DFT results

| compound | symmetry | system | functional | defect formation enthalpy ΔHf [eV] |
|---|---|---|---|---|
| InAlAs2 | R3m | neutral In vacancy, In-rich | r2SCAN+rVV10 | 3.65 |
| Sc5Sb3S | P6_3/mcm | neutral scandium vacancy, Wyckoff position 4d (1/3, 2/3, 0), Sc-rich conditions | r²SCAN | 1.31 |
| Ag6SiO4(SO4) | I4_1/amd | neutral oxygen vacancy, Wyckoff position 16h (0, 0.07, 0.42), in the O-rich limit | r²SCAN | 2.59 |
| Cu3PSe4 | Pmn2_1 | neutral copper vacancy, 4b site (0.25, 0.32, 0.49), under Cu-rich conditions | r²SCAN | -0.04 |
| BaAl(BO3)F2 | P-62c | neutral aluminum vacancy, under aluminum-rich conditions | r²SCAN | 12.85 |
| D019 Fe3Sn | - | neutral tin vacancy, under tin-rich conditions | r²SCAN | 2.15 |
| La6Ge2PS3 | C2/m | neutral lanthanum vacancy, La-rich chemical potentials, position 4i, (x, y, z) = (0.5, 0, 0.75) | r2SCAN+rVV10 | 4.87 |
| NiCu2Zn | P4/mmm | neutral Ni vacancy, Ni-rich | r²SCAN | 1.16 |
| Cd3ZnSe4 | P-43m | neutral selenium vacancy, under selenium-rich conditions | r2SCAN+rVV10 | 2.75 |
| Fe5SiB2 | I4/mcm | neutral boron vacancy, under boron-rich conditions | r²SCAN | 1.17 |
| Ba6Mg23 | Fm-3m | neutral Ba vacancy, Ba-rich | r²SCAN | 2.00 |
| Pd2In3 | P-3m1 | neutral indium vacancy, Wyckoff position 2d (1/3, 2/3, 0.64), In-rich conditions | r²SCAN | 1.67 |
| BaB4O7 | Pnma | neutral oxygen vacancy, 8d site (0.11, 0.61, 0.87), O-rich conditions | r²SCAN | 6.41 |
| CaAl2C2 | P-3m1 | neutral C vacancy, C-rich | r²SCAN | 2.85 |
| Sr3Sn2O7 | Cmcm | neutral tin vacancy, under tin-rich conditions | r²SCAN | 10.07 |
| V6CS2 | C2/m | neutral sulfur vacancy, under sulfur-rich conditions | r²SCAN | 2.96 |